DFT results

Compound	Space group	System	Theory	Result
fcc copper	-	-	r²SCAN	density of electronic states g(E) within roughly 0.4 eV on either side of the Fermi level 0.286 states/eV per atom
Ga₄GeSb₂Se	I-42m	Sn_Sb, 1/10 substitution	r2SCAN+D3(BJ)-ATM	theoretical largest E_g near the Fermi energy 0.293 eV; theoretical HOMO-LUMO energy gap ΔE_HL 0.000 eV
chalcopyrite cadmium silicon diarsenide	-	Ir_Cd, 1/10 substitution	r²SCAN	a 5.902 Å; c lattice constant 10.86 Å; mean dopant–neighbour distance over the 4 closest atoms 2.404 Å; lattice volume change on a per-atom basis -1.300 %
K2NiO2	I4/mmm	(110) surface, 8.3 Å film	r2SCAN+rVV10	ionization potential (IP) 4.34 eV